First-principles data

compound & case & theory & remark & result \\
\hline
AlF3 in the amorphous phase & ligand transfer F* + AlCl(CH3)2 → CH3* + AlFCl(CH3), which hands CH3 to a top Al atom (originally bonded to 5 F), surface unit cell of 1.39 nm² & rev-vdW-DF2//r²SCAN+rVV10 & r2SCAN+rVV10 missed its lab check on barriers; a higher saddle may lie on the way; one site of one small amorphous model; the barrier may be largely the molecule's release from another site & Ea from the adsorbed state 1.25 eV; saddle-point energy relative to the separated reactants -0.59 eV; reverse activation energy from the adsorbed products 1.06 eV; overall activation barrier including product desorption (maximum energy increase from any state to a subsequent one) 1.72 eV \\
β-Si3N4(0001), surface coverage 6.0 NH2 nm⁻² and 6.0 NH nm⁻² & reaction N-Hf(NEtMe)3* + NH3 + NH3 → N-Hf(NH2)(NEtMe)2* + HNEtMe + NH3 (co-reactant's ligand exchange; following N-H* + Hf(NEtMe)4 → N-Hf(NEtMe)3* + HNEtMe; the grafted Hf is bonded to one NH and one NH2 of the surface), surface cell area 1.50 nm² & RPBE//r²SCAN+rVV10 & r2SCAN+rVV10 missed its lab check on barriers & Ea from the adsorbed state 1.07 eV; ΔETS with reactants at infinite separation as reference 0.74 eV; reverse activation energy from the adsorbed products 0.63 eV; effective energy barrier including the desorption step (largest climb from any state to any later state) 1.07 eV \\
Cu native-oxide surrogate, Cu2O(100) with 5.6 bridging OH per square nanometer & reaction O-H* + AlMe2(OiPr) → O-AlMe2* + iPrOH (AlMe2(OiPr) = isopropoxodimethylaluminium), 1.43 nm² surface unit cell & HSE06-D3(BJ)//r²SCAN+rVV10 & r2SCAN+rVV10 missed its lab check on barriers; includes a rearrangement of the surface & activation barrier relative to the adsorbed state 0.49 eV \\
hydrogen-covered silicon (001)-2×1 surface containing rebonded SB steps & reaction H* + H* → H2(g) (recombinative desorption) at the two atoms of the upper terrace's last dimer (Ge-H and Ge-H), surface cell area 4.73 nm² & HSE06-D3(BJ)//r²SCAN+rVV10 with a CCSD(T) cluster correction & r2SCAN+rVV10 missed its lab check on barriers & reaction barrier 2.34 eV; reverse activation energy from the adsorbed products 0.92 eV \\
AlN(10-10) surface terminated by one NH2 per top-layer Al and one H per top-layer N & reaction N-AlMe(OiPr)* + H → N-Al(OiPr)(CH2)* + H2 (hydrogen abstraction by a radical; following N-H* + AlMe2(OiPr) → N-AlMe(OiPr)* + CH4; the grafted Al is bonded to one N and one NH2 of the surface), surface cell area 0.93 nm² & RPBE//r²SCAN+rVV10 & not checked against measurements & Ea from the adsorbed state 0.23 eV; ΔETS with reactants at infinite separation as reference 0.20 eV; reverse activation energy from the adsorbed products 0.49 eV \\
amorphous SiO2 surface with a coverage of 4.1 OH/nm² & etch step (*O)2SiF2 + HF(g) + iPrOH(g) → (*O)SiF3 + *OH + CH3(CH(CH3)(OH))(g) (HF breaking the Si-O back bond, with iPrOH as the proton's relay; once the site has reacted with 1 HF), 1.45 nm² slab cell, reaction at the Si with starting bonds of 1.57 and 1.58 Å to F and 1.60 and 1.61 Å to O, of which the 1.61 Å one is cleaved & HSE06-D3(BJ)//r²SCAN+rVV10 with a CCSD(T) cluster correction & r2SCAN+rVV10 missed its lab check on barriers; one patch of a glass that a learned potential made; one site of one small amorphous model; the surface is metastable, as it has a lower form & Ea (from the adsorbed state) 0.55 eV; saddle-point energy relative to the separated-reactant asymptote -0.84 eV; reverse activation energy relative to the adsorbed products 0.38 eV; overall Ea (max. rise from any state to a later one, incl. desorption) 0.84 eV \\
glassy Si2N2O & reaction Si-N + HF → Si-F + H-N of one molecule with one Si-N bond, for the bond with the lowest-energy transition state found & r²SCAN on r²SCAN+rVV10 geometries & barely checked against measurements; a learned potential made the glass; probably about 0.2 eV too low, to judge by coupled cluster on molecules; the molecule may have easier ways to react; the attacked bond doesn't fully break & barrier height from the molecule's lowest-energy configuration adjacent to the bond 0.38 eV \\
bare Ru(0001) & reaction C2F3O2* → CF3* + CO2 at a full inhibitor layer of CF3COOH (bound by CF3COOH → C2O2F3* + ½ H2; 6.3 per nm²), 1.57 nm² cell & rev-vdW-DF2//r²SCAN+rVV10 & r2SCAN+rVV10 missed its lab check on layers' densities and losses; other bonds change too & activation energy barrier 2.02 eV; reaction energy to the separated products -0.11 eV \\
Co(0001) with 4.8×10¹⁴ I/cm² on its terrace & etch step *CoI + *I → CoI2(g) (the Co is an adatom, and takes I from the terrace), surface unit cell of 0.84 nm² & rev-vdW-DF2//r²SCAN+rVV10 & not checked against measurements; another form of the site takes a further ligand with no barrier; other bonds change too & activation energy from the initial state 0.03 eV; reverse activation energy from the adsorbed products 0.02 eV \\
glassy Ta2O5 & reaction Ta-O + H2O → Ta-OH + H-O of one molecule with one Ta-O bond, for the bond with the lowest-energy transition state found & PBE0-D3(BJ) on r²SCAN+rVV10 geometries & barely checked against measurements; a learned potential made the glass; probably about 0.2 eV too low, to judge by coupled cluster on molecules; the search is unsure in glasses with a metal; the attacked bond doesn't fully break; includes the molecule's move from another atom, where it may react more easily & barrier height from the molecule's lowest-energy configuration adjacent to the bond 0.43 eV \\
4H-SiC(0001) with H on all other sites & reaction SiH3* → SiH2* + H* (decomposition of an adsorbed fragment; the group's H moves to a surface Si atom that is two bonds from its site) at two neighbouring top atoms (Si-SiH3 and bare Si), surface cell area 0.98 nm² & RPBE//r²SCAN+rVV10 & r2SCAN+rVV10 missed its lab check on barriers & reaction barrier 0.43 eV; backward reaction barrier 0.46 eV \\
clean GaN(10-10) surface & reaction SiH4(g) → SiH3* + H* (dissociative adsorption; SiH3 goes to the N atom and H to the Ga atom) at two bonded surface atoms (bare Ga and bare N), surface cell area 1.32 nm² & rev-vdW-DF2//r²SCAN+rVV10 & r2SCAN+rVV10 missed its lab check on barriers & Ea from the adsorbed state 0.24 eV; ΔETS with reactants at infinite separation as reference -0.16 eV; backward reaction barrier 2.12 eV; overall barrier height, largest energy difference between any state and a later, higher one 0.24 eV \\
clean Si(001)-2×1, calculated in a cell of four dimers & reaction Si2H6(g) → SiH3* + SiH3* (dissociative adsorption; the two halves go to facing atoms of two dimer rows) at whichever two nearby dimer atoms give the lowest path (bare Si and bare Si), 1.18 nm² cell & RPBE//r²SCAN+rVV10 & r2SCAN+rVV10 missed its lab check on barriers; a spin crossing wasn't calculated; a state with two lone dangling bonds may have a lower, spin-polarized form & Ea from the adsorbed state 0.56 eV; ΔETS with reactants at infinite separation as reference 0.70 eV; overall barrier height, largest energy difference between any state and a later, higher one 0.70 eV \\
clean Si0.75Ge0.25(001)-2×1, strained to the lattice of Si (−1.0%) & reaction SiH4(g) → SiH3* + H* (dissociative adsorption) at the two atoms of one dimer (bare Ge and bare Ge), 2.36 nm² cell & RPBE//r²SCAN+rVV10 & r2SCAN+rVV10 missed its lab check on barriers; one random arrangement of the alloy & Ea from the adsorbed state 0.57 eV; ΔETS with reactants at infinite separation as reference 0.76 eV; backward reaction barrier 1.65 eV; overall barrier height, largest energy difference between any state and a later, higher one 0.76 eV \\
glassy CaMgSi2O6 & reaction Mg-O + H2O → Mg-OH + H-O of one molecule with one Mg-O bond, for the bond with the lowest-energy transition state found & r²SCAN on r²SCAN+rVV10 geometries & barely checked against measurements; a learned potential made the glass; probably about 0.2 eV too low, to judge by coupled cluster on molecules; the search is unsure in glasses with a metal; the molecule may have easier ways to react; the attacked bond doesn't fully break; includes the molecule's move from another atom, where it may react more easily & barrier height from the molecule's lowest-energy configuration adjacent to the bond 0.32 eV \\
amorphous HfO2 surface with an F coverage of 6.7 nm⁻² & etch step *HfF5 + *O + HF(g) + HF(g) → *HfF5-F + *O-H + HF(g) (HF splitting its H-F bond over HfF5 and O, with a second HF as the proton's relay), at a site where one Hf atom starts bonded to F at 1.89, F at 2.06, F at 2.09, F at 2.15, F at 2.16, O at 1.96 Å, 1.19 nm² cell & HSE06-D3(BJ)//r²SCAN+rVV10 & not checked against measurements; one patch of a glass that a learned potential made; one site of one small amorphous model; the barrier may be largely the molecule's release from another site; the surface is metastable, as it has a lower form & Ea from the adsorbed state 0.50 eV; saddle-point energy relative to the separated reactants -0.81 eV; backward barrier from an intermediate 0.56 eV \\
clean tungsten (110) surface & reaction HCOOH → CHO2* + H* (by C-H scission), 1.13 nm² surface unit cell & optB88-vdW//r²SCAN+rVV10 & r2SCAN+rVV10 missed its lab check on barriers & activation barrier relative to the adsorbed state 0.60 eV; ΔE‡ relative to the separated reactants -1.19 eV \\
chlorine-passivated Ge(100)-2×1 surface with one chlorine atom on each dimer atom & etch step (*Ge)2(*GeCl)GeCl + MeOH(g) → (*Ge)2(*GeCl)Ge(OCH3) + HCl(g) (MeOH replacing Cl), 1.28 nm² supercell & HSE06-D3(BJ)//r²SCAN+rVV10 with a ωB97M-V cluster correction & r2SCAN+rVV10 missed its lab check on barriers; the saddle may be that of another motion & Ea (from the adsorbed state) 0.73 eV; saddle-point energy relative to the separated-reactant asymptote 0.40 eV; reverse activation energy relative to the adsorbed products 0.17 eV; overall Ea (max. rise from any state to a later one, incl. desorption) 0.80 eV \\
TiN (100), bare & reaction HfCpCl3 → Hf(C5H5)Cl2* + Cl* (HfCpCl3 = trichloro(cyclopentadienyl)hafnium), 1.16 nm² surface unit cell & RPBE//r²SCAN+rVV10 & r2SCAN+rVV10 missed its lab check on barriers & activation barrier relative to the adsorbed state 0.44 eV; ΔE‡ relative to the separated reactants 0.29 eV \\
OH-terminated a-MoO3 (4.1 OH/nm²) as a model for molybdenum native oxide & reaction O-H* + MoO2(acac)2 → O-MoO(OH)(acac)2* (MoO2(acac)2 = bis(acetylacetonato)dioxomolybdenum), 1.46 nm² surface unit cell & optB88-vdW//r²SCAN+rVV10 & r2SCAN+rVV10 missed its lab check on barriers; from a constrained structure, not a true saddle; one patch of a glass that a learned potential made & activation barrier relative to the adsorbed state 0.70 eV; ΔE‡ relative to the separated reactants -1.23 eV \\
H-terminated GaN(0001) & reaction H* + H* → H2(g) (recombinative desorption) at two neighbouring top atoms (In-H and Ga-H), H on 3 of every 4 surface atoms, 1.05 nm² slab cell & rev-vdW-DF2//r²SCAN+rVV10 & r2SCAN+rVV10 missed its lab check on barriers & reaction barrier 1.26 eV; reverse activation energy from the adsorbed products 0.15 eV; effective energy barrier including the desorption step (largest climb from any state to any later state) 1.26 eV \\
Nb(110) with 7.3×10¹⁴ F/cm² on its terrace & etch step *NbOF2 + *F → NbOF3(g) (the Nb is an adatom, and takes F from the terrace), surface unit cell of 1.23 nm² & rev-vdW-DF2//r²SCAN+rVV10 & not checked against measurements; a higher saddle may lie on the way; its electronic state is in doubt & activation energy Ea 0.20 eV; reverse activation energy from the adsorbed products 0.05 eV; overall activation barrier including product desorption (maximum energy increase from any state to a subsequent one) 2.69 eV \\
clean (10-10) face of ZnO in the wurtzite structure & etch step CH3F(g) → CH3 (on 1 O) + F (on 2 Zn) (CH3F breaking its C-F bond), 1.34 nm² supercell & HSE06-D3(BJ)//r²SCAN+rVV10 & not checked against measurements & Ea (from the adsorbed state) 2.03 eV; saddle-point energy relative to the separated-reactant asymptote 1.52 eV; ΔE‡_rev 2.96 eV \\
fluorinated cubic bixbyite In2O3(111) (bridging F: 3.4 nm⁻²) & etch step *InF2 + HCl(g) → *InF2-Cl + H (on 1 O) (HCl splitting its H-Cl bond), 1.78 nm² supercell & r²SCAN+rVV10 & not checked against measurements; no saddle was found & activation energy relative to the start of the reaction path 0.00 eV \\